Formula	Space group	experiment	Method	Result
rubidium iron bromide (Rb2FeBr5)	I4mm	-	r2SCAN+rVV10	cell volume per atom 34.8 Å³ per atom
CsPd6S3	Cmmm	-	r2SCAN	mass per unit volume 6.61 g/cm3; energy relative to competing phases 81 meV/atom; cohesive energy of the solid 3.85 eV per atom; DOS(EF) 0.78 per eV per atom
Rb2LiInBr6	Fm-3m	-	HSE06 under pressure (with r2SCAN+rVV10's cells and pressures)	HSE06 hydrostatic gap deformation potential ∂Eg/∂ln V -0.99 eV; HSE06 volume deformation potential of the minimum direct band gap -0.99 eV
intermetallic PmAg4Zn2	I4/mmm	-	r2SCAN	ΔHf -0.20 eV per atom
Cu2ZnTiS4	I-4	-	r2SCAN	mass per unit volume 3.71 g/cm3; energy relative to competing phases 121 meV/atom; cohesive energy of the solid 4.04 eV per atom
rubidium potassium iodide (Rb5K4I9)	P4/m	-	r2SCAN+rVV10	ΔHf -1.64 eV per atom
demicheleite-(Cl) (BiSCl)	Pnma	band gap = 1.89 eV (SbSI type)	HSE06	calculated smallest direct band-gap energy Eg,dir 2.64 eV
copper tungsten oxide (Cu2WO4)	C2/c	-	r2SCAN+rVV10	net spin moment 0.00 Bohr magnetons per atom
CuFe3O5F	Pc	-	r2SCAN	cell volume per atom 10.1 Å³ per atom
Ti8Mo	P-62m	-	r2SCAN	cell volume per atom 16.8 Å³ per atom
Li4Rh3Ge	Pmn21	-	r2SCAN	mass per unit volume 6.42 g/cm3; cohesive energy of the solid 3.60 eV per atom; DOS(EF) 0.521 per eV per atom
rubidium sodium nickel oxide (RbNa2NiO2)	I4/mmm	-	r2SCAN	mass per unit volume 3.65 g/cm3; energy relative to competing phases 21 meV/atom; cohesive energy of the solid 3.40 eV per atom
Sc2Fe2SiP	Pmc21	-	r2SCAN	cell volume per atom 15.0 Å³ per atom
intermetallic CeScNi4	F-43m	-	r2SCAN	cell volume per atom 14.3 Å³ per atom
nickel palladium chloride (NiPdCl6)	R-3	-	r2SCAN+rVV10	ΔHf -0.73 eV per atom
sodium calcium gadolinium sulfide (NaCa2GdS4)	I4/mmm	-	r2SCAN	mass per unit volume 3.53 g/cm3; energy relative to competing phases 13 meV/atom; cohesive energy of the solid 4.90 eV per atom